reaction of MoCl$_5$ with CH$_3$OH to form Mo(CH$_3$O)Cl$_4$ and HCl in the gas phase
functional: PW6B95-D3(BJ)//ωB97X-D3(BJ)
remark: the same calculation in ωB97M-V missed its lab check on transition metals' reaction enthalpies
Δ$_r$H(298 K): -37.9 kJ/mol

heavily doped InP (F-43m) with 3.7% substitution of P by Si ([Si] = 7.3×10²⁰ cm⁻³), ordered doping with neutral centers, lattice parameters constrained to undoped r2SCAN+rVV10 values, excluding spin-orbit coupling
functional: LAK on r²SCAN geometries
remark: not checked against measurements
Fermi level depth below the valence band maximum (undoped host, rigid-band approximation, same hole concentration): 0.185 eV
rigid-band DOS at E$_F$ of the host at the same p-type carrier concentration: 6e+21 per eV per cm³

CH$_3$C overlayer on Rh(111), in-plane cell area 1.01 nm²
functional: rev-vdW-DF2
work function Φ at 8.9 nm⁻²: 3.32 eV
mean Bader charge per adsorbate at 8.9 per nm²: -0.24 e
work function Φ at 9.9 nm⁻²: 3.18 eV
mean Bader charge per adsorbate at 9.9 per nm²: -0.25 e

the reaction Ru(Me-amd)2(CO)* → Ru(Me-amd)2* + CO* on Ru(10-15), Me-amd: N,N'-dimethylacetamidinate
functional: harmonic transition-state theory on r²SCAN+rVV10//rev-vdW-DF2
remark: the same calculation in rev-vdW-DF2 missed its lab check on barriers; an earlier saddle may be higher
200 °C forward rate constant, log10(k/s⁻¹): 12.8
300 °C forward rate constant, log10(k/s⁻¹): 12.9
400 °C forward rate constant, log10(k/s⁻¹): 12.9
log10 of the reverse rate constant in s⁻¹ at 300 °C, per site at unit coverages: 9.4

amorphous mixed oxide of indium, gallium and zinc in the atomic proportions 4:1:1, In atom (bonded to 4 O at 2.05 to 2.10 Å), pristine, quenched model 3
functional: r²SCAN
remark: such values missed their lab check, which had only other elements; a learned potential made the glass
¹¹⁵In quadrupolar coupling constant C_Q: 64 MHz
η (EFG): 0.81

the gas-phase ion-pair formation e⁻ + SnMe2(NMe2) → SnMe(NMe2)⁺ + CH3⁻ + e⁻
functional: r²SCAN-D4//ωB97X-D3(BJ)
remark: not checked against measurements
thermochemical threshold at 0 K: 8.62 eV

α-cristobalite SiO$_2$(101) with a single-silanol density of 4.9 nm⁻², reaction O-ZrCl3* + H → O-ZrCl2* + HCl (ligand's removal by a hydrogen atom; following O-H* + ZrCl4 → O-ZrCl3* + HCl; the grafted Zr is bonded to one O and one OH of the surface), in-plane supercell area of 1.63 nm²
functional: r²SCAN+rVV10
remark: not checked against measurements
ΔE$_{rxn}$ (separated reactants → separated products): 0.45 eV
energy of reaction with all products still adsorbed, relative to the isolated reactants: -0.14 eV
gaseous product desorption energy: 0.59 eV

GaInO$_4$Zn (space group P2/m, No. 10), vacancy–W complex (V$_\text{Ga}$–W$_\text{In}$), Ga and Zn ordered in rows, charge +2, spin 1, on the In site with 6 O at a mean 2.19 Å, about C1 symmetry, nucleus: W with 7 O at 1.79 to 2.44 Å, part of the defect, 4.5 Å from the atom with the most spin
functional: HSE
net spin within the atom's Voronoi cell: 0.000 electrons

gas-phase reaction MoCl → Mo + Cl
functional: ωB97M-V//PBE0-D3(BJ)
enthalpy of bond dissociation at 298 K: 376.4 kJ/mol
Gibbs free energy of reaction at 298 K and 1 bar: 350 kJ/mol
Gibbs free energy of reaction at 500 K and 1 bar: 332 kJ/mol
Gibbs free energy of reaction at 700 K and 1 bar: 313 kJ/mol

As substituting for Si at the (011) twin boundary in MnP-type NiSi, substituting for Si 0.9 Å from the boundary plane, one solute atom per 0.66 nm²
functional: r²SCAN
remark: not checked against measurements
E$_{seg}$ relative to a substitutional site in bulk NiSi (negative if bound): -0.08 eV

amorphous In-Ga-O with In:Ga = 1:1, O atom (bonded to 1 In and 2 Ga; 3.28 Å from the defect) at an O vacancy (charge +2; the missing O was bonded to 2 In and 1 Ga; nearest metals In at 2.1 Å, In at 2.7 Å, Ga at 3.0 Å, Ga at 3.1 Å and Ga at 3.2 Å)
functional: r²SCAN
remark: not checked against measurements; a learned potential made the glass; includes a lasting rearrangement of the glass; without the cell's charged background, about 0.2 eV higher per unit of positive charge; with the core hole its sign may differ
initial-state O 1s core-level shift (CLS) from the mean O binding energy in the defect-free film: 0.45 eV
change in the atom's initial-state O 1s binding energy on introducing the defect: -0.08 eV

zinc-blende GaP, substitutional B impurity at the P site, q = -2, defect density 1×10²⁰ cm⁻³, without phonon-carrier scattering
functional: r²SCAN + T-matrix and Boltzmann transport
remark: this method missed its lab check on dopants that give free carriers; the defect's scattering is probably a little low
lattice thermal conductivity (LTC) at T = 200 K: 127 W/m-K
lattice thermal conductivity (LTC) at T = 400 K: 60.0 W/m-K
lattice thermal conductivity (LTC) at T = 600 K: 37.9 W/m-K

dissociation of adsorbed SiI$_2$OC(CH$_3$)(CHC(CH$_3$)(O)) into adsorbed SiIOC(CH$_3$)(CHC(CH$_3$)(O)) and an adsorbed I atom on the Si-terminated (111) surface of NiSi$_2$
functional: harmonic transition-state theory on optB88-vdW//rev-vdW-DF2
remark: the same calculation in rev-vdW-DF2 missed its lab check on barriers
200 °C forward rate constant, log10(k/s⁻¹): 7.0
300 °C forward rate constant, log10(k/s⁻¹): 8.0
400 °C forward rate constant, log10(k/s⁻¹): 8.7
log10 of the reverse rate constant in s⁻¹ at 300 °C, per site at unit coverages: 6.0

alpha-AlF$_3$ (01-12) slab with one surplus AlF$_3$ formula unit on the surface, reaction Al(Me2amd)2* + F* + H(Me2amd)(g) → Al(Me2amd)3* + HF(g) (Me2amd = N,N'-dimethylacetamidinate) at the added Al atom (originally bonded to 5 F), surface area of 1.92 nm² per cell
functional: HSE06-D3(BJ)//r²SCAN+rVV10
remark: not checked against measurements; a state may be metastable
ΔE$_{rxn}$ for the ligand-uptake step: 1.08 eV

substitutional Cr on the Mo site next to Te vacancy in freestanding 2H-MoTe$_2$ monolayer
functional: HSE
remark: a hybrid suits the metal reservoir poorly; a lower bound, as the guest's own compounds aren't counted; not checked against measurements
ΔE$_f$, neutral charge state, Mo-rich, Cr supplied by bcc Cr: 2.24 eV
ΔE$_f$, neutral charge state, Te-rich, Cr supplied by bcc Cr: 1.74 eV

alpha-MoSi$_2$, substitutional Mn impurity at the Mo site
functional: RPBE
remark: not checked against measurements
minimum principal component of the elastic dipole tensor (positive = expansive): -8.6 eV
P$_2$, elastic dipole tensor eigenvalue with P$_1$ ≤ P$_2$ ≤ P$_3$ (positive for expansion): -5.0 eV
largest eigenvalue of the defect force-dipole tensor (positive when the defect expands the lattice): -5.0 eV

a-Si$_3$N$_4$ slab terminated by NH$_2$ (4.3 nm⁻²) and NH (4.3 nm⁻²), reaction N-H* + SiH3(NiPr2) → N-SiH3* + HNiPr2 (SiH3(NiPr2) = (diisopropylamino)silane), lateral cell area 1.16 nm², under 10 Pa of gas
functional: transition-state theory on r²SCAN+rVV10
remark: this method missed its lab check on sticking probabilities; a lower path may exist; its edge-sharing tetrahedra may be unusually reactive; one patch of a glass that a learned potential made; the slab has a lower form
log10 of the net rate per site in s⁻¹ at 150 °C, ignoring competing reactions: -8.3
log10 of the net rate per site in s⁻¹ at 250 °C, ignoring competing reactions: -7.1
log10 of the net rate per site in s⁻¹ at 350 °C, ignoring competing reactions: -6.3
log10 of the net rate per site in s⁻¹ at 450 °C, ignoring competing reactions: -5.8

complex of one oxygen vacancy and 2 hydrogen atoms near the a-Al$_2$O$_3$/a-InGaZn$_4$O$_7$ interface, 1.9 Å deep in a-Al$_2$O$_3$, measured from interface 1
functional: TASK
remark: one site in one model; one charge is only metastable; the same calculation in HSE06 missed its lab check
(+2/0) charge transition level above the a-InGaZn$_4$O$_7$ VBM: 2.51 eV

Cr-substituted AlN in the layered hexagonal phase, kept flat, with Cr at 33.3% cation-site occupancy, fully relaxed, single Al$_{32}$Cr$_{16}$N$_{48}$ SQS
functional: GGA-PBEsol
remark: not checked against measurements; a structure has almost no gap, so the k-mesh may be too coarse; an electronic state is unsure; sensitive to the k-mesh or electronic state
energy above the wurtzite phase: 20.7 meV per formula unit

polar Pca2₁ ZrO$_2$ with cation-site fractions of 6.25% Sc and 6.25% V, fully relaxed, single Zr$_{28}$Sc$_2$V$_2$O$_{64}$ SQS
functional: r²SCAN
remark: not checked against measurements
a-axis lattice constant: 5.323 Å
lattice parameter b: 5.049 Å
c: 5.089 Å

adlayer of iPr-amd on Ni(111), 1.32 nm² cell, iPr-amd: N,N'-diisopropylacetamidinate
functional: rev-vdW-DF2
remark: not checked against measurements; the surface itself rearranges; at best metastable in rev-vdW-DF2; a forced packing, past saturation
mean formation energy per adsorbate at 3.0 per nm², referenced to CH$_4$(g), NH$_3$(g) and H$_2$(g): 7.61 eV

gas-phase reaction Te(vinyl)Cl → TeCl + vinyl
functional: a collision-limit estimate on r²SCAN-D4//PBE0-D3(BJ)
remark: not checked against measurements; spin-orbit coupling is treated only roughly
log10 of an upper bound on the high-pressure rate constant in s⁻¹ at 200 °C: -8.3
log10 of an upper bound on the high-pressure rate constant in s⁻¹ at 300 °C: -3.7
log10 of an upper bound on the high-pressure rate constant in s⁻¹ at 400 °C: -0.5

surface reaction CHCCHCHCHC_ads → CCHCHCHC_ads + CH_ads over Ir(111)
functional: RPBE//rev-vdW-DF2
remark: not checked against measurements
reaction energy E$_{rxn}$, non-interacting separate adsorbates: -0.63 eV

the gas-phase ligand exchange Ru(C2H5)Cp(CO)2 + AlI3 → RuCpI(CO)2 + Al(C2H5)I2
functional: transition-state theory with Eckart tunneling on ωB97M-V//ωB97X-D3(BJ)
remark: not checked against measurements
log10 per-collision reaction probability (HPL, 100 °C): -8.5
log10 per-collision reaction probability (HPL, 200 °C): -8.2
log10 per-collision reaction probability (HPL, 300 °C): -8.0
log10 per-collision reaction probability (HPL, 400 °C): -7.8

two-atom system of uncharged N and Sb in free space, lowest-energy electronic solution found, vs. two non-interacting atoms
functional: scalar-relativistic MP2
remark: not checked against measurements
potential energy of interaction with the atoms 1.6 Å apart: -2.657 eV
potential energy of interaction with the atoms 1.8 Å apart: -4.341 eV

HCl* dissociation to Cl* and H* on the Co/Si-terminated CoSi$_2$(110) surface
functional: rev-vdW-DF2
remark: this method missed its lab check
E$_{TS}$ − E$_{IS}$, with the adsorbed reactant as initial state: 0.08 eV
transition-state energy referenced to the vapor-phase reactant: -0.20 eV

unsupported 8-cation-layer Hf$_{0.5}$Zr$_{0.5}$O$_2$ (112) slab cleaved from the tetragonal P42/nmc phase, indices for lattice parameters 3.6, 3.6 and 5.2 Å, cation planes alternately Hf and Zr, ε$_{biaxial}$ = -1.5%, pristine surfaces
functional: r²SCAN+rVV10
remark: not checked against measurements
layer-averaged cation Bader charge (cation layer 7, numbered from the side with the higher vacuum level): 2.64 e
layer-averaged cation Bader charge (cation layer 8, numbered from the side with the higher vacuum level): 2.60 e

Σ75 (7-51)[11-2] symmetric tilt grain boundary in diamond-cubic C
functional: r²SCAN
minimum C-C separation: 1.48 Å

otherwise clean AlN(11-20), reaction H* + H* → H2(g) (recombinative desorption) at two bonded surface atoms (Al-H and N-H), 1.07 nm² cell
functional: transition-state theory on rev-vdW-DF2//r²SCAN+rVV10
remark: r2SCAN+rVV10 missed its lab check on barriers
log10 of the rate constant in s⁻¹ at 1100 °C: 7.9
log10 of the rate constant in s⁻¹ at 1350 °C: 8.7
log10 of the rate constant in s⁻¹ at 1600 °C: 9.3

bare TiSi$_2$(001) in the C54 phase, reaction [C4H9S]* + Hf(NMe2)4 → NMe2* + [C4H9S]Hf(NMe2)3 (Hf(NMe2)4 = tetrakis(dimethylamido)hafnium) at a full inhibitor layer of butanethiol (bound by BuSH → C4H9S* + H*; 5.1 per nm²), less one molecule per cell,, A = 1.57 nm² per cell
functional: optB88-vdW//r²SCAN+rVV10
remark: not checked against measurements; the slab has a lower form
ΔE$_{rxn}$ (separated reactants → separated products): 1.30 eV

the gas-phase reaction LaCp2(OEt) → LaCp2 + OEt
functional: a collision-limit estimate on ωB97M-V//PBE0-D3(BJ)
remark: not checked against measurements
log10 of an upper bound on the high-pressure rate constant in s⁻¹ at 200 °C: -34.4
log10 of an upper bound on the high-pressure rate constant in s⁻¹ at 300 °C: -25.2
log10 of an upper bound on the high-pressure rate constant in s⁻¹ at 400 °C: -18.7

HfSb$_2$ (space group P4/nmm, No. 129), r2SCAN lattice parameters and atomic positions
functional: GGA-PBEsol
specific Sharvin conductance, (001) plane: 0.217 ×10¹⁵ S/m²
specific Sharvin conductance, (100) plane: 0.494 ×10¹⁵ S/m²
specific Sharvin conductance, (110) plane: 0.452 ×10¹⁵ S/m²
specific Sharvin conductance, (101) plane: 0.456 ×10¹⁵ S/m²
specific Sharvin conductance, (111) plane: 0.438 ×10¹⁵ S/m²